First-principles data

When an O atom (bonded to 1 In and 3 Zn; 2.96 Å from the defect) at an O vacancy holding one H (charge +1; as H on metal; the missing O was bonded to 1 In, 1 Ga and 2 Zn; nearest metals Ga at 1.7 Å, In at 2.2 Å, Zn at 2.9 Å, Zn at 3.0 Å and Zn at 3.0 Å) in non-crystalline In–Ga–Zn oxide with [In]:[Ga]:[Zn] = 3:1:2 is calculated with r²SCAN (remark: not checked against measurements; a learned potential made the glass; includes a lasting rearrangement of the glass; without the cell's charged background, about 0.2 eV higher per unit of positive charge; with the core hole its sign may differ), the initial-state O 1s core-level binding energy shift relative to the O average in the defect-free film is 0.35 eV and the O 1s binding energy shift in the initial-state approximation, relative to the same atom without the defect is 0.23 eV. When the aqueous equilibrium [Mo(OH)(H2O)5]²⁺ ⇌ [Mo(OH)2(H2O)4]⁺ + H⁺ is calculated with r2SCAN-D4/SMD//B3LYP-D4 with no outer waters and a literature proton hydration energy (remark: the same calculation in ωB97M-V/SMD missed its lab check; the method's mean absolute error on like measurements is 4.0 log units), the dissociation constant (pKa, 25 °C) is 2.3. When the vapor-phase conversion of IrH(CO)₃ into IrH₂Cl(CO)₃ via HCl oxidative addition is calculated with ωB97M-V//ωB97X-D3(BJ) (remark: this method missed its lab check on transition metals' reaction enthalpies), the H(products) − H(reactants) at 298 K is -93.2 kJ mol⁻¹, the Gibbs free energy of reaction at 100 °C and 1 bar is -37.6 kJ mol⁻¹, the Gibbs free energy of reaction at 200 °C and 1 bar is -22.1 kJ mol⁻¹, the Gibbs free energy of reaction at 300 °C and 1 bar is -6.6 kJ mol⁻¹ and the Gibbs free energy of reaction at 400 °C and 1 bar is 8.8 kJ mol⁻¹. When O interstitial in amorphous In-Zn-O (In:Zn = 1:1) (at a site where it rests at charge 0 as a peroxide ion, with O bonded to Zn at 2.08 Å, In at 2.18 Å, and O bonded to Zn at 1.96 Å, In at 2.19 Å, Zn at 2.36 Å) is calculated with DD-PBE0 (remark: a learned potential made the glass; not checked against measurements, and a related check on crystals missed; a single hole may be bound too weakly; one site in one model), the (-/0) acceptor level below the conduction band is 0.50 eV, the (2-/-) double acceptor level below the conduction band is 1.43 eV, the (-/0) acceptor level above the valence band is 2.26 eV and the (2-/-) double acceptor level above the valence band is 1.33 eV. We ran RPBE on TiN in Fm3̄m (constant hydrostatic P = 4 GPa, tension ∥ [100], other σij relaxed, σ and ε referenced to the state under P alone) (remark: past the first instability in r2SCAN) and found that its true axial stress σt under 10% tensile strain is 29.7 GPa, its true axial stress σt under 12.5% tensile strain is 31.3 GPa, its true axial stress σt under 15% tensile strain is 31.4 GPa and its true axial stress σt under 17.5% tensile strain is 30.7 GPa. We ran harmonic transition-state theory on rev-vdW-DF2 on C₂H₅* → C₂H₄* + H* on the Si-terminated TaSi₂(101̄2) surface (remark: this method missed its lab check on barriers) and found that its lg(k_fwd/s⁻¹) at 200 °C is 1.8, its lg(k_fwd/s⁻¹) at 300 °C is 3.7, its lg(k_fwd/s⁻¹) at 400 °C is 5.0 and its log10 of the reverse rate constant in s⁻¹ at 300 °C, per site at unit coverages is 6.2. We ran ωB97M-V//PBE0-D3(BJ) on the gas-phase reaction Ti(NMe2)(OiPr)3 → Ti(NMe2)(OiPr)2 + OiPr (remark: not checked against measurements; unsure, as CCSD(T) disagrees) and found that its bond dissociation enthalpy, ΔH_298 is 398.8 kJ mol⁻¹, its reaction free energy at 298 K and 1 bar is 339 kJ mol⁻¹, its reaction free energy at 500 K and 1 bar is 296 kJ mol⁻¹ and its reaction free energy at 700 K and 1 bar is 253 kJ mol⁻¹. When SiI₃CH₃/Cu(111) is calculated with optB88-vdW//rev-vdW-DF2 (remark: the same calculation in rev-vdW-DF2 missed its lab check on binding energies), the ΔG_ads (harmonic approximation, 200 °C, 10 Pa) is 0.36 eV, the ΔG_ads (harmonic approximation, 300 °C, 10 Pa) is 0.62 eV and the ΔG_ads (harmonic approximation, 400 °C, 10 Pa) is 0.87 eV. When the point defect Agᵢ in c-In₂O₃ is calculated with r2SCAN with HSE06 band edges (remark: a lower state may be missing; less sure for a partly filled d or f shell; the host's gap may be too narrow), the (+/2+) double donor level above the valence band is 0.89 eV and the (+/2+) double donor level below the conduction band is 1.72 eV. We ran r2SCAN+rVV10 on the reaction C-H* + RuO4 → C-(RuO4·H)* at a full inhibitor layer of butyl(dimethylamino)dimethylsilane (bound by SiMe2(nBu)(NMe2) + H* → SiC6H15* + C2H7N; 0.7 per nm²) on methylated a-SiO₂ slab modeling SiOCH, bearing 2.8 Si-CH₃ groups and 1.4 OH groups per nm² (simulation cell cross-section 1.45 nm²) (remark: not checked against measurements; one patch of a glass that a learned potential made; the slab may have a lower form) and found that its transition-state energy relative to the separated reactants is 0.87 eV, its activation energy Ea referenced to the adsorbed state is 1.39 eV, its change in transition-state energy on inhibition, inhibited minus uninhibited, most favourable site on each surface is 0.09 eV and its reaction energy to the adsorbed products, relative to the separated reactants is -0.81 eV. When the etch step *HfCl3 + HCl(g) → *HfCl3-Cl + H (on 1 O) (HCl splitting its H-Cl bond) on chlorinated monoclinic HfO2(-111), with 2.3 terminal Cl and 6.9 bridging Cl per nm² (1.31 nm² cell) is calculated with r2SCAN+rVV10 (remark: includes the strain of a crowded layer), the ZPE(TS) − ZPE(adsorbed state) is -0.04 eV, the difference in zero-point vibrational energy between the transition state and the separated reactants is 0.00 eV, the zero-point energy correction to the pre-reaction adsorption energy is 0.04 eV and the zero-point energy correction to the reaction energy, from separated reactants to product is 0.14 eV. We ran RPBE//rev-vdW-DF2 on the reaction Co(iPr-amd)2* → Co(CH3CH(CH2)NC(CH3)NCH(CH3)CH3)(iPr-amd)* + H* on Co/Si-terminated CoSi(100) (iPr-amd: N,N'-diisopropylacetamidinate) (remark: close to its periodic image, so may depend on the cell's size; may be bound too weakly, as this method favours another spin; the barrier may be too low, as DFT didn't follow the whole path) and found that its activation barrier relative to the adsorbed reactant is 0.63 eV. When bulk t-PbZr₀.₅Ti₀.₅O₃ (P4mm) (ordered alloy, stress-free) is calculated with r2SCAN+rVV10 (remark: not checked against measurements), the edge a of its 10-atom cell is 5.640 Å, the edge b of its 10-atom cell is 5.640 Å and the edge c of its 10-atom cell is 4.257 Å. When an adlayer of atomic Cl on Si-terminated MnP-type RhSi(011) (axes b < a < c) (cell cross-section 1.58 nm^2) is calculated with optB88-vdW//rev-vdW-DF2 (remark: not checked against measurements), the E_f per adsorbate at 0.6 nm⁻² (average, referenced to Cl₂(g)) is -2.27 eV, the E_f per adsorbate at 2.5 nm⁻² (average, referenced to Cl₂(g)) is -2.25 eV, the E_f per adsorbate at 3.8 nm⁻² (average, referenced to Cl₂(g)) is -2.22 eV, the E_f per adsorbate at 5.1 nm⁻² (average, referenced to Cl₂(g)) is -2.21 eV, the E_f per adsorbate at 6.3 nm⁻² (average, referenced to Cl₂(g)) is -2.06 eV and the E_f per adsorbate at 7.6 nm⁻² (average, referenced to Cl₂(g)) is -1.98 eV. When acid attack by aqueous H₃O⁺ on the silicon nitride model cluster Si(NHSiH₃)₂(NH₂)-NHSiH₃ with hydrolysis of its Si–N bond (extra explicit waters: 3, etchant: 1 M, mechanism: associative) is calculated with r2SCAN-D4/SMD//B3LYP-D4 (remark: this method missed its lab check; in ωB97M-V/SMD it lies below a neighboring minimum, so is no barrier from that side), the relative free energy of the second transition structure (H transfer) at 25 °C, with the sum of the isolated reactants set to zero is 1.3 kJ mol⁻¹. We ran r²SCAN on an O atom (bonded to 2 In, 1 Ga and 1 Zn; 3.09 Å from the defect) at an O vacancy (charge 0; the missing O was bonded to 1 In and 3 Zn; nearest metals Zn at 1.6 Å, In at 1.6 Å, Zn at 2.3 Å, Zn at 3.0 Å and Zn at 3.1 Å) in InGaZnO₄ (amorphous, low density, 4.75 g/cm³) (remark: such values missed their lab check; a learned potential made the glass; includes a lasting rearrangement of the glass) and found that its ¹⁷O C_Q is -2.89 MHz and its EFG tensor asymmetry is 0.72.